Simulation summary

Q: What does LDA give for hcp Ru [#194] (+3% uniaxial strain along [11-20])?
A: The N(E) within ~0.2 eV of EF is 0.775 states/eV per atom, the average electron speed at the Fermi level is 6.666 10⁵ m/s, the energy relative to the unstrained structure is 18.69 meV atom⁻¹ and the uniaxial stress (tension positive) is 14.59 GPa.

Q: What does GW (G₀W₀@HSE06) give for InGa2BP4 [#160] (+1% biaxial strain in the (0001) plane, other dimensions held)?
A: The calculated energy band gap is 1.05 eV.

Q: What does rev-vdW-DF2 give for Ti6TeSe3 [#38]?
A: The calculated energy band gap is 0.00 eV.

Q: What does PBEsol give for NaRhSSe [#160]?
A: The hole conductivity effective mass (directional harmonic mean) is 1.446 m_e, the G_VRH is 25.37 GPa, the VRH Young's modulus is 67.30 GPa, the C11 is 132.2 GPa and the C12 is 49.45 GPa.

Task: estimate the EAM (force field) result for L10 NiFe (remark: without LO-TO splitting).
Answer: maximum zone-center phonon frequency (no LO-TO splitting) 512 cm-1

Q: What does LAK give for TiSi2 [#11]?
A: The N(E) within ~0.4 eV of EF is 0.258 states/eV per atom.

Task: estimate the DD-RSH-CAM result for InGa2AlSb4 [Pmm2].
Answer: calculated direct gap Eg,dir 0.803 eV

Q: What does SevenNet-0 (machine-learned potential) give for La7In [#225]?
A: The formation energy per atom is -0.12 eV per atom.

Q: What does PBEsol give for YPd2Al [#194]?
A: The atomic volume is 18.3 Å³/atom.

Q: What does LDA+U give for La2Mn2O3Te2 [#139] (-2.4% biaxial strain in the (100) plane, other dimensions held)?
A: The net spin moment is 0.00 μB per atom.

Q: What does HSE06 give for B7AlN4P4 [P3m1] (remark: doubtful)?
A: The calculated direct gap Eg,dir is 1.690 eV.

Task: estimate the PBEsol result for Ti2GeSi3 [#5].
Answer: N(E) within ~0.2 eV of EF 0.371 states/eV per atom, ħω_p (directional average) 5.071 eV and ρ0λ averaged over transport directions 12.44 10⁻¹⁶ Ω m²

Q: What does MACE-MPA-0 (machine-learned potential) give for LaFe2C2 [#139]?
A: The formation energy per atom is -0.28 eV per atom.

Q: What does HSE06 give for MgRh5 [#155] (+2.4% biaxial strain in the (0001) plane)?
A: The N(E) within ~0.2 eV of EF is 0.926 states/eV per atom, the energy relative to the unstrained structure is 17.17 meV atom⁻¹ and the mean in-plane stress σ∥ (positive = tensile) is 8.404 GPa.

Task: estimate the r2SCAN result for Ir3Ru [#123].
Answer: N(E) within ~0.2 eV of EF 0.874 states/eV per atom, average electron speed at the Fermi level 6.635 10⁵ m/s, ħω_p (directional average) 9.930 eV, basal-plane Drude plasma energy ħω_p 10.08 eV, Drude ħω_p (c-axis component) 9.615 eV and ρ0λ averaged over transport directions 4.065 10⁻¹⁶ Ω m²

Task: estimate the CHGNet 0.3.0 (machine-learned potential) result for WPt5 [P-62m].
Answer: atomic volume 15.6 Å³/atom